DFT results

ZnHg5Se4Te2 (P3m1) was studied in DFT (r2SCAN), where its crystallographic density D_x equals 7.470 g/cc, its mean nearest-neighbor separation equals 2.668 Å, its a equals 4.394 Å, its c-axis lattice parameter equals 21.79 Å and its ⟨d⟩ from the Zn site to its 4 NNs equals 2.625 Å. barium diselenide (I4/mcm) was studied in hybrid DFT (HSE06), where its calculated minimum direct energy gap equals 2.400 eV. hcp cadmium metal was studied in WC, where its average DOS within approximately ±0.4 eV of the Fermi level equals 0.239 states/eV per atom. Within DFT (r2SCAN), Bi2O2Te (I4/mmm) (remark: doubtful: the gap is so narrow that the bands may be crossed or inverted) is found to have a calculated bandgap of 0.1 eV. Within DFT (r2SCAN), NbZnPt2 (P4/mmm) is found to have a calculated bandgap of 0.0 eV. Ti3FeAl4 (P4/mmm) (cell parameters taken from Mn3FeAl4) was studied in vdW-DF-C09, where its average DOS within approximately ±0.2 eV of the Fermi level equals 0.828 states/eV per atom. Within vdW-DF-cx, TiTe2S (P21/m) is found to have an average DOS within approximately ±0.2 eV of the Fermi level of 0.270 states/eV per atom. Y5ScSe3S3 (Cm) was studied in PET-OMat-S (machine-learned potential), where its bulk modulus K equals 82 GPa. Within DFT (LDA), BaLaNO (R3m) is found to have a harmonic mean of the directional hole effective masses of 1.085 mₑ. SnTi2S5Se (Cm) was studied in DFT (LDA) (remark: doubtful: it includes the strain energy of another functional's geometry), where its enthalpy of formation equals -1.0 eV atom⁻¹. Within r2SCAN+D3(BJ)-ATM, sodium tetrathiophosphate (Pmn21) (remark: doubtful: it includes the strain energy of another functional's geometry) is found to have an enthalpy of formation of -1.1 eV atom⁻¹. LiFeBr4 (I-4) was studied in HISS, where its calculated bandgap equals 3.7 eV. Within Stillinger-Weber (force field), HgZnSSe (P3m1) (under biaxial strain of +1% in the (0001) plane) is found to have an E(ε) − E(0) of 1.665 meV/atom and a mean in-plane normal stress in the tension-positive convention of 1.130 GPa. Within hybrid DFT (HSE06), Mn2SnTe4 (Cmmm) (remark: not the ground state) is found to have a volume per atom of 29 Å^3/atom. Within DFT (LDA), Sr3Se2Te (P-3m1) is found to have a harmonic mean of the directional hole effective masses of 0.401 mₑ, a modulus of rigidity (Hill average) of 28.58 GPa, a Hill-averaged Young's modulus of 71.02 GPa, an elastic tensor component C11 of 81.62 GPa and an elastic tensor component C12 of 23.36 GPa. Within EAM (force field), WAgNi4 (F-43m) is found to have a lowest optical phonon frequency at Γ (imaginary shown as negative) of 79.17 1/cm. stannite copper zinc tin selenide (uniaxial [110] strain of -2.4%) was studied in GAM, where its lowest optical phonon frequency at Γ (imaginary shown as negative) equals 53.16 1/cm. Within revPBE0+SOC, In2Al5As4Bi3 (R3m) is found to have a calculated minimum direct energy gap of 0.448 eV. Within r2SCAN+SOC, Ir3Ga (Cmmm) is found to have a volume per atom of 14 Å^3/atom. Within DFT (PBEsol), HfZr2WN4 (Pmm2) is found to have a lowest optical phonon frequency at Γ (imaginary shown as negative) of 105.6 1/cm. Ru4Zr3Ge (Im-3m) was studied in HSEsol, where its bulk modulus K equals 224 GPa. Sc2Se3 (R-3c) was studied in MVS, where its conduction-band effective mass equals 1.14 mₑ. MgAuZn2Se4 (I-42m) was studied in DFT (PBEsol), where its average DOS within approximately ±0.2 eV of the Fermi level equals 0.581 states/eV per atom. MgSc2SeSTe2 (P1) was studied in MACE-MPA-0 (machine-learned potential), where its bulk modulus K equals 21 GPa. Within hybrid DFT (HSE06), Sc2GeTe4 (C2/m) is found to have a calculated minimum direct energy gap of 1.168 eV. Li2MgSnSe4 (P2/m) was studied in mBEEF, where its enthalpy of formation equals -1.0 eV atom⁻¹. Within optB88-vdW, Hf3ZrC2N2 (Pmm2) is found to have an average DOS within approximately ±0.2 eV of the Fermi level of 0.193 states/eV per atom. In5GaP4Sb2 (C222) (uniaxial [010] strain of +0.5%) was studied in DFT (LDA), where its E(ε) − E(0) equals 0.116 meV/atom and its uniaxial stress (+ tensile, − compressive) equals 0.259 GPa. KNbO3 (P4mm) was studied in DFT (PBEsol), where its lowest optical phonon frequency at Γ (imaginary shown as negative) equals -115.5 1/cm. stannite Cu2ZnGeTe4 (uniaxial [100] strain of -1.5%) was studied in HISS, where its volume per atom equals 27 Å^3/atom. CdHgZn3Se5 (R3m) was studied in PET-OMAD-S (machine-learned potential), where its volume per atom equals 25 Å^3/atom. Y2Ni2Te (P-6m2) (+2% biaxial strain in the (0001) plane) was studied in hybrid DFT (HSE06), where its calculated bandgap equals 0.0 eV.